Computed values

Compound; Space group; Case; Functional; Remark; Result
bare Ru(0001); -; reaction Si(OH)(OtBu)3 → Si(OtBu)3* + OH* (Si(OH)(OtBu)3 = tris(tert-butoxy)(hydroxy)silane), 1.01 nm² cell, gas at 10 Pa; transition-state theory on rev-vdW-DF2//r2SCAN+rVV10; "this method missed its lab check on sticking probabilities; a lower path may exist; crowded by its periodic images; with estimated vibrations"; log10 of the first-order rate constant for reaction of the adsorbed species, in s⁻¹, at 250 °C 2.2
O_i in a-In-Zn-O (In:Zn = 1:1); -; Fermi level at the CBM, chemical potential set by ½O2, site forming a peroxide-type O–O dimer in the 0 charge state, one atom with bond lengths of 2.12 Å to Zn and 2.19 Å to In, the other 2.25, 2.34 and 2.55 Å to In; DD-PBE0; "a learned potential made the glass; not checked against measurements, and a related check on crystals missed; one site in one model; includes a lasting rearrangement of the glass"; defect formation energy, q = -2 -0.69 eV
decomposition of adsorbed SiCl2N(C(CH3)(NCH3))(CH3) to adsorbed SiClN(C(CH3)(NCH3))(CH3) and adsorbed Cl over the Ru/Si-terminated (110) surface of RuSi in the CsCl structure; -; -; rev-vdW-DF2; this method missed its lab check; intrinsic activation energy of the surface step, from the adsorbed reactant 0.75 eV
gas-phase dissociative electron attachment e⁻ + Sb(NMe2)2 → Sb(NMe2) + NMe2⁻; -; -; CCSD(T)//ωB97X-D3(BJ); "not checked against measurements; a ground state's spin is unsure"; Eth (thermochemical, 0 K) 1.60 eV
low-density amorphous InGaZnO4 (5.24 g/cm³); -; O atom (neighbours Ga at 2.02 Å (which has 5 O), Ga at 2.08 Å (4 O), In at 2.14 Å (4 O), In at 2.24 Å (5 O)), quenched structure 3, no defects, broadening of 1 eV, energy axis shifted so the ZnO peak matches experiment; r2SCAN with half a core hole; "not checked against measurements; a learned potential made the glass"; "absolute height of the 1st of 5 peaks in the oxygen K-edge absorption spectrum 0.70 Mb; maximum cross-section σ_max of O K-edge absorption peak 2 of 5 1.40 Mb; σ_peak (O K-edge XAS, peak 3 of 5) 1.09 Mb; O K-edge XAS intensity at the top of peak 4 of 5 (as a cross section) 0.66 Mb; O K-edge XAS intensity at the top of peak 5 of 5 (as a cross section) 0.43 Mb"
splitting of adsorbed TiCl4 into adsorbed TiCl3 and one chlorine adatom on the silicon-terminated (210) face of TiSi (axis lengths b < c < a); -; -; optB88-vdW//rev-vdW-DF2; the same calculation in rev-vdW-DF2 missed its lab check; "intrinsic activation energy of the surface step, from the adsorbed reactant 0.26 eV; TS energy vs. gas-phase reactant -2.17 eV"
monoclinic hafnium oxide; P21/c; substitutional Ru impurity at the Hf site, net spin moment: 0 μB for charge -2, 1 μB for charge -3; DFT-r2SCAN; "a lower electronic state was found; one charge is never the lowest (negative U); such energies were too low in their lab check"; vertical photoionisation energy for electron release from charge state -3 2.80 eV
the gas-phase ion-pair formation e⁻ + AlBr3 → AlBr2⁺ + Br⁻ + e⁻; -; -; CCSD(T)//ωB97X-D3(BJ); not checked against measurements; Eth (thermochemical, 0 K) 8.48 eV
gas-phase dissociative ionization e⁻ + BH(OMe) → B(OMe) + H⁺ + 2 e⁻; -; -; CCSD(T)//ωB97X-D3(BJ); not checked against measurements; Eth (thermochemical, 0 K) 15.88 eV
Y-doped, O-deficient anatase TiO2 (2 Y_Ti + 1 V_O in 16 f.u.); -; lowest-energy configuration found, relaxed to zero stress, space group P1, parent anatase axes with a ≤ b, single domain at 0 K and constant strain; r2SCAN+rVV10 with PBEsol's Born charges and ε∞; "this method missed its lab check; the anatase cell is probably only metastable; functionals disagree on whether it's polar; the cell is polar, so this may be a frozen ferroelectric's response"; "lowest principal static dielectric constant 23.3; principal static dielectric constant ε2 (ε1 ≤ ε2 ≤ ε3) 46.2; max. principal static k-value 54.1"
amorphous indium gallium oxide with an atomic In:Ga ratio of 1:2; -; O atom (bonded to 2 In and 2 Ga at 2.07 to 2.23 Å), no defects, quench #2; DFT-r2SCAN; "such values missed their lab check; a learned potential made the glass; the sign means little, as η is near 1"; "¹⁷O NMR quadrupolar coupling parameter C_Q 1.89 MHz; η (EFG) 0.99"
a C dangling bond (backed by three Si, a C adatom over a second-layer C) near the interface of nitrided SiO2 on the polar faces of 4H-SiC; -; 0.4 Å into the amorphous SiO2 from interface 1, the Si face, (0001), of 4H-SiC against nitrided SiO2; DFT-HSE06; one site in one model; "net spin moment of the cell at charge 0 1 μB; d(C–Si), shortest bond of the C atom, q = 0 1.979 Å; q_IAO(C), charge state 0 -0.70 e; Hirshfeld spin on the main spin-bearing atom, C, q = 0 0.69 μB"